First-principles data

hybrid DFT (HSE06) gives CsF3 (space group R-3m) a computed band gap of 4.41 eV.

DFT (r2SCAN) gives MoVZr<sub>2</sub> (space group R-3m) an energy of formation of 0.01 eV/atom.

DFT (r2SCAN) gives CdLi<sub>2</sub>GeSe<sub>4</sub> (space group I-42m) a volume of 22.6 Å³/atom.

r2SCAN+D3(BJ) predicts that Al<sub>2</sub>Ga<sub>3</sub>As<sub>4</sub>Sb (space group Cm) (remark: doubtful: it includes the strain energy of another functional's geometry) has an energy of formation of -0.43 eV/atom.

PET-OMat-S (machine-learned potential) gives Pd<sub>3</sub>NiPt<sub>4</sub>Si<sub>4</sub> (space group I-42m) a volume of 14.4 Å³/atom.

DFT (PBEsol) gives PtNb (space group P4/mmm) an elastic constant C13 of 187.5 GPa, an elastic constant C33 of 438.6 GPa, an elastic constant C44 of 170.3 GPa, a Poisson's ratio (Hill average) of 0.287, a longitudinal speed of sound in a polycrystal of 5.331 km/s and a transverse speed of sound in a polycrystal of 2.916 km/s.

LMBJ gives RbLiTe (space group F-43m) a mean electron mass of 0.37 m_e.

hybrid DFT (HSE06) predicts that ZrSc<sub>2</sub>N<sub>3</sub> (space group Immm) (-1.5% uniaxial strain along [010], other dimensions held) has a density of states within about 0.2 eV of the Fermi level of 0.155 states/eV per atom, an energy relative to the unstrained cell of 4.180 meV/atom and a uniaxial stress, positive in tension of -8.017 GPa.

DFT (r2SCAN) predicts that Li<sub>3</sub>BrI<sub>2</sub> (space group I4/mmm) has a mean electronic relative permittivity of 3.578, a long-wavelength refractive index (mean over directions) of 1.892 and a birefringence (extraordinary less ordinary index) of -0.018.

HISS predicts that InSc<sub>2</sub>O (space group R-3m) (remark: without LO-TO splitting) has a top optical phonon of 433 cm-1.

DFT (r2SCAN) predicts that AuYSSe (space group Cmm2) has a lowest optical phonon at the zone centre (negative if imaginary) of -32.63 cm⁻¹.

DFT (r2SCAN) gives orthorhombic copper germanide (+0.75% biaxial strain in the (001) plane) a lowest optical phonon at the zone centre (negative if imaginary) of 105.3 cm⁻¹.